Calculated properties

According to r²SCAN+rVV10, the nonpolar orthorhombic Pbcn polymorph of HfO₂ at cation fractions of 3.12% Si and 3.12% Sn (stress-free, one quasi-random Hf30SiSnO64 cell) has a volume per cation site of 35.86 Å3.

At the r²SCAN+rVV10 on r²SCAN geometries level, decohesion at a (100) layer of chromium atoms substituting for titanium in TiN in Fm3̄m, #225 (2.79 Cr per nm² or 1 per 4 primitive cells of the plane, neutral cell, cut between atomic planes 2.12 Å apart, with Ti and N outermost on both sides) (remark: not checked against measurements) shows a change in unrelaxed cleavage energy per Cr atom with respect to the pristine crystal of -0.38 eV, a σ_max of the rigid traction–separation curve (estimated at the r²SCAN peak position) of 33.7 GPa and a relative change in cohesive strength vs. the pure crystal (estimated at the r2SCAN peak-stress separation) of -0.9 %.

According to r²SCAN+rVV10, a gain peak (mostly the umbrella of CH3 bonded to three Mo) in the infrared difference spectrum (after less before, reacting groups only, field normal to the surface, 20 cm-1 line width) of the step AlMe2(OiPr) → AlMe(OiPr)* + Me* on adsorbate-free Mo(110) (1.1 nm² cell) (remark: not checked against measurements; the product may have lower forms) has an infrared intensity per cell of a single line as high as the gain peak of 10 km/mol.

At the PBEsol level, the band of the antisymmetric Si-Cl stretch of Cl bonded to Si (3 modes per cell) at the reacting site after the step O-H* + Si2Cl6 → O-Si(SiCl3)Cl2* + HCl (SiCl3 = trichlorosilyl) on amorphous InGaZnO₄ surface with 6.9 OH groups per nm² (1.2 nm² cell) (remark: such values missed their lab check in r2SCAN+rVV10; one small patch, and a learned potential made the glass; the product may have lower forms) shows an intensity-weighted ⟨ν̃_harm⟩ of 552 cm-1.

According to r²SCAN, the recoil ejection of H2O from the surface of amorphous HfO2 with 6.7 OH per nm², then modified (added HF: 6.7 per nm²) (kick along the outward normal to the group H2O as a whole, which has no covalent bonds to the surface and whose H is outermost, 1.19 nm² cell at 0 K) (remark: not checked against measurements; a learned potential made the glass) has an energy required to fully detach neutral H₂O without re-optimisation of either fragment of 1.06 eV.

At the LAK on r²SCAN geometries level, AlSb (F-43m) with Be on 1.56% of the Al sites (2.7×10²⁰ cm⁻³) (periodic array of neutral dopants, at the undoped r2SCAN+rVV10 lattice, no spin-orbit coupling) (remark: not checked against measurements) shows a L-valley energy relative to the conduction band minimum in the undoped host of 0.216 eV, a doping-induced change in the conduction valley offset EL − Ec of -0.005 eV, an energy separation of the Γ valley from the lowest conduction band minimum in the undoped crystal of 0.706 eV and a doping-induced shift of the Γ valley relative to the conduction band edge of -0.008 eV.

According to RPBE at r²SCAN's lattice, aluminum-site silicon (SiAl) in rhombohedral LaAlO₃ in R3̄c, #167 (charge +1, S6 symmetry, atom: the defect's Si, with 6 O as neighbours) has a highest single-atom vibrational wavenumber with all other atoms frozen of 479 cm-1.

At the HSE06 level, the oxygen–titanium complex (OC–TiSi) in 4H-SiC (4H polytype, charge +1, spin 1/2, on the hexagonal site of C and the quasi-cubic site of Si, about Cs symmetry, nucleus: Si with 4 C at 1.86 to 1.91 Å, 3.24 Å from the atom with the most spin) (remark: the isotropic part lacks core polarization) shows an isotropic part of the ²⁹Si hyperfine tensor of -40.4 MHz and an axial component b of the ²⁹Si hyperfine tensor (A∥ = a + 2b) of -1.72 MHz.

According to HSE06, the calcium–zirconium complex (CaY–ZrY) in bixbyite Y₂O₃ (in its lowest form at each charge) (remark: not checked against measurements) has a transition level ε(+1/0) measured from the VBM of 0.40 eV, a d(ET − EV)/dp, +1/0 level of -8 meV/GPa and a d[EC − ε(+1/0)]/dP of 37 meV/GPa.

According to HSE06 + transition-state theory with r²SCAN prefactors, H interstitial in an amorphous In-Sn mixed oxide (In:Sn = 9:1 by moles of metal) (153-atom sample no. 2) (remark: a learned potential made the glass; the activation energy is too high, to judge by measurements on In-Ga-Zn oxides) has a log10 of the defect diffusion coefficient in cm²/s for charge state +1 at 100 °C of -15.9, a log10 of the defect diffusion coefficient in cm²/s for charge state +1 at 200 °C of -12.8, a log10 of the defect diffusion coefficient in cm²/s for charge state +1 at 300 °C of -10.9 and a log10 of the defect diffusion coefficient in cm²/s for charge state +1 at 400 °C of -9.5.

At the r²SCAN level, N on P's site next to Si on Ga's site in zinc-blende GaP in F-43m (charge -1, Cs symmetry, local vibrational mode: the 7th highest of 8, in a phonon gap) (remark: its lab check passed, but had no case like this) shows a vibrational frequency in the harmonic approximation of 270 cm-1 and a harmonic frequency with the defect's ²⁸Si replaced by ³⁰Si of 267 cm-1.

According to rev-vdW-DF2, the reaction Rh(CH2CHCHCH2)(Cp)* → Rh(CH2CHCHCH)(Cp)* + H* on Rh(111) precovered with 12.7 H per nm² (1.57 nm² cell) (remark: this method missed its lab check on clean surfaces' barriers; an adsorbate's ring lies on the surface, and has nearly left its metal; an adsorbed state may be short-lived) has a transition-state energy relative to the adsorbed reactant of 1.13 eV.

According to r²SCAN on r²SCAN+rVV10 geometries, a surface Al atom (bonded to 2 Al, and to O and C of the adsorbate; 1.1 Å above the adsorbate-free surface's top heavy atom) beside the adsorbed product of the step OMe* → O* + CH3* (earlier: OMe is adsorbed alone) on adsorbate-free Al(111) (coverage 0.91 per nm²) (remark: the product may have lower forms) has an Al Bader charge (ground state) of 1.54 e and a Bader charge of Al with the core hole (hole charge included) of 0.69 e.

According to LDA on r²SCAN+rVV10 geometries, a free-standing rutile (P42/mnm) TiO₂(110) slab with 6 cation layers (2×1 cell, bare, doped with 1 Ba for Ti and 1 O vacancy per 38 Å² cell, dopants in the outermost cation layer) (remark: the same calculation in r2SCAN+rVV10 missed its lab check) has a segregation energy of Ba from the film's middle, negative if favorable of -1.731 eV per Ba.

According to HSE06, dangling bond on a silicon atom with two Si and one O nearest neighbors, in the vicinity of the Al₂O₃/Si(001) interface (0.6 Å into the Si from interface 1, the upper (001) face of Si against Al2O3, total charge 0, reaction: Si-H + NH3 → Si-NH2 + H2) (remark: one path at one site in one model; the bonds that change differ from those named; not checked against measurements) has a reactant-state energy measured from the neutral passivated site and a gas-phase NH₃ molecule at infinite separation of 0.37 eV and an E(TS) w.r.t. isolated passivated site (q = 0) + gas-phase NH₃ of 1.43 eV.

At the HSE06 level, carbon in an interstitial position (Cᵢ) in baddeleyite (ZrO₂) (net spin 0 μB at charge 0 and 1 μB at charge -1, in a metastable form at charge 0) (remark: one charge is never the lowest (negative U); from an extrapolated curve; such barriers missed their lab check, and real ones can be far lower) shows a classical barrier to electron trapping by the defect in charge state 0, from configuration-coordinate curves of 0.01 eV.

According to HSE06, an O vacancy with added N near the interface of monoclinic HfO₂(001) on amorphous SiO₂ (2.5 Å into the monoclinic HfO2 from interface 1) (remark: one site in one model; this method missed its lab check) has an isotropic HFCC (14N) of the atom with the largest spin population, charge state +2 of 26.7 MHz.

According to rev-vdW-DF2, COD* on Ir(100) (cod: 1,5-cyclooctadiene) has a shortest C–Ir bond length between adsorbate and surface of 2.14 Å and a d_max(C-C) within the adsorbate of 1.54 Å.

According to r²SCAN, an O atom (bonded to 3 In and 1 Zn; 2.48 Å from the defect) at an O vacancy (charge +2; the missing O was bonded to 1 In, 1 Ga and 2 Zn; nearest metals Ga at 2.3 Å, Zn at 2.3 Å, Zn at 2.5 Å, In at 2.6 Å and Zn at 3.1 Å) in In-Ga-Zn oxide (amorphous, 3:2:1 metal atomic ratio) (remark: not checked against measurements; a learned potential made the glass; without the cell's charged background, about 0.2 eV higher per unit of positive charge; with the core hole its sign may differ) has an initial-state contribution to the O 1s binding energy shift from the average over O atoms in the defect-free film of 0.20 eV and an initial-state O 1s core-level shift (CLS) from the same atom's binding energy in the pristine structure of 0.48 eV.

According to HSE06, In on Ga's site next to a vacancy of O in beta-Ga2O3 in C2/m (charge +1, spin 1/2, on the Ga site with 4 O at a mean 1.84 Å and the O site with 3 Ga at a mean 1.91 Å, about Cs symmetry, nucleus: O with 2 Ga at 1.82 to 1.92 Å and 1 In at 2.05 Å, 2.05 Å from the atom with the most spin, mean of 2 alike) (remark: this charge is never the stable one) has a principal component of A(¹⁷O) with the smallest absolute value of -20.9 MHz, a ¹⁷O principal hyperfine coupling constant (middle by magnitude) of -21.4 MHz, a principal component of A(¹⁷O) with the largest absolute value of -52.3 MHz and a core spin-polarisation contribution to A_iso(¹⁷O) of 8.12 MHz.

According to HSE06 on r²SCAN geometries, an O atom (bonded to 2 Ga and 2 Zn; 3.51 Å from the defect) at an O vacancy with one H 3.0 Å away (charge -1; as H on metal; the missing O was bonded to 2 Ga and 2 Zn; the metals nearest to the vacant site are Ga at 1.1 Å, Ga at 1.7 Å, Zn at 2.5 Å, Ga at 3.2 Å and Zn at 3.4 Å) in non-crystalline Ga-Zn oxide of metal composition Ga:Zn = 2:1 (remark: such values missed their lab check; a learned potential made the glass; metals trap two of the electrons; includes a lasting rearrangement of the glass; the sign means little, as η is near 1) has a C_Q(¹⁷O) of -2.51 MHz.

At the harmonic transition-state theory on r²SCAN+rVV10//rev-vdW-DF2 level, the reaction Ni(PF3)4* → Ni(PF3)3* + PF3* on Al/Ni-terminated NiAl(110) precovered with 21.9 Ni per nm² (1.64 nm² cell) (remark: the same calculation in rev-vdW-DF2 missed its lab check on clean surfaces' barriers; may include the slab's own magnetism; the program warned about an electronic state; only an estimate, as no saddle converged; may be too fast, as any rise to the separated fragments isn't counted; further bonds break past the saddle) shows a log10 of the rate constant of the forward reaction in s⁻¹ at 200 °C of 8.6, a log10 of the rate constant of the forward reaction in s⁻¹ at 300 °C of 9.0, a log10 of the rate constant of the forward reaction in s⁻¹ at 400 °C of 9.3 and a log10 γ at 300 °C, γ = reaction probability per gas-surface collision of -2.0.

According to r²SCAN+rVV10, one Ar atom in TiSi₂O₆ glass (at one cell's lowest site, centred 3.08 Å from the nearest atom of the undisturbed glass, closest contact Ar to O 3.13 Å, at rest) (remark: a learned potential made the glass) has a q_Bader(Ar) of 0.00 e, a maximum displacement d_max of any glass atom of 0.06 Å and an energy cost of deforming the glass of 0.00 eV.

According to r²SCAN+rVV10, a shorted capacitor of polar (Pca21) ZrO2 (001) between V(110) electrodes (8 cation planes thick, bcc V strained to fit the film, abrupt single-domain model, polarization counted from cubic fluorite) (remark: this method missed its lab check; a band edge is near the Fermi level in r2SCAN+rVV10, so carriers may spill into the film; electrons in the film probably pin an interface's barrier; includes any change in the interface's bonding) has a ΔΦB for electrons (P away from electrode − P toward electrode) of 0.61 eV.